| Compound | Symmetry | System | Theory | Remark | Result |
|---|---|---|---|---|---|
| AgHS | Aem2, No. 39 | -0.75% biaxial strain in the (100) plane | DFT-LDA | doubtful: it relaxed to a cell whose proportions differ from the given one's by over 8% | volume 17 Å³/atom |
| SrCr2Sb2 | P-3m1, No. 164 | - | MS-B86bl | - | density of states within about 0.2 eV of the Fermi level 0.307 states/eV per atom; spin polarisation near the Fermi level 100 %; largest spin moment on one atom 3.863 μB |
| CsLiSnBr4Cl2 | C2 | -3% biaxial strain in the (001) plane | GGA-PBEsol | - | energy relative to the unstrained cell 4.638 meV/atom; mean in-plane stress, positive in tension -0.748 GPa |
| AuCuGa4 | P4/mmm | - | rev-vdW-DF2 | doubtful: it includes the strain energy of another functional's geometry | formation energy -0.1 eV/atom |